Computed values

[transition-state theory on r2SCAN+rVV10] methylated amorphous SiO2 as a model for SiOCH, with 2.8 Si–CH3 nm⁻² and 1.4 OH nm⁻², reaction O-[C3H9Si]* + Ru(EtCp)(dmpd) → O-Ru(EtCp)* + [C3H9Si]dmpd (Ru(EtCp)(dmpd) = (2,4-dimethylpentadienyl)(ethylcyclopentadienyl)ruthenium) at a full inhibitor layer of (dimethylamino)trimethylsilane (bound by SiMe3(NMe2) + H* → SiC3H9* + C2H7N; 0.7 per nm²), in-plane cell area 1.45 nm², pressure of the gas 10 Pa (remark: not checked against measurements; one patch of a glass that a learned potential made; the slab may have a lower form; with estimated vibrations): base-10 logarithm of the per-site net rate in s⁻¹ at 150 °C, assuming no competing reactions = -32.0, base-10 logarithm of the per-site net rate in s⁻¹ at 250 °C, assuming no competing reactions = -26.2, base-10 logarithm of the per-site net rate in s⁻¹ at 350 °C, assuming no competing reactions = -22.2